DFT results

In2SbP (space group No. 115) by PBEsol+D3(BJ) (remark: doubtful: it includes the strain energy of another functional's geometry) => formation energy referenced to the F-43m phases of InP and InSb 50.80 meV/atom